Computed values

Within DFT-r2SCAN, Si-doped GaSb (F-43m, 2.7×10²⁰ cm⁻³, 1.56% of Ga sites substituted) (periodically repeated neutral impurity, at the pure host's r2SCAN+rVV10 lattice constants, SOC not included) (remark: the same calculation in HSE06 missed its lab check; the sampled k-points may miss some valleys) is found to have a Fermi energy referenced to the VBM of 0.909 eV, an increase in the optical gap ΔE_g,opt of 0.434 eV, an electron Drude effective mass of 0.158 m₀ and an ω_p (unscreened) of 1.55 eV.
BP (F-43m) with Si on 1.56% of the B sites (6.7×10²⁰ cm⁻³) (periodic array of neutral dopants, at the undoped r2SCAN lattice, no spin-orbit coupling) was studied in HSE06 on r²SCAN geometries (remark: this method missed its lab check), where its Fermi energy referenced to the VBM equals 2.094 eV, its electron Drude effective mass equals 0.374 m₀ and its ω_p (unscreened) equals 1.57 eV.